Calculated properties

Compound & Symmetry & Theory & Remark & Result \\
\hline
Mn3 S8 Zr3 & R-3m, #166 & r2SCAN meta-GGA & - & electrons per atom (filled shells, Mn 3d) 5.3; band centre from the Fermi level (filled shells, Mn 3d) -3.80 eV; electrons per atom (filled shells, Zr 4d) 2.7; electrons per atom (filled shells, S 3p) 4.8; band centre from the Fermi level (filled shells, S 3p) -4.36 eV \\
C1 Ge2 La2 Mn2 & C2/m, #12 & r2SCAN meta-GGA & - & elastic constant (C46) 4.5 GPa \\
Ba1 Ge2 Mg4 Si1 & P4/mmm, #123 & r2SCAN meta-GGA & - & field gradient Vzz (Si) 0.39 ×10²¹ V/m²; field gradient's asymmetry (Si) 0.00 \\
MgRhAuZn & Pmmm & r2SCAN meta-GGA & metallic, and in good metals electrons carry most of the heat & bulk over shear modulus 2.28; longitudinal sound speed 4.52 km/s; transverse sound speed 2.38 km/s; mean sound speed 2.66 km/s; Debye temperature 321 K; minimum lattice thermal conductivity 0.85 W/(m K) \\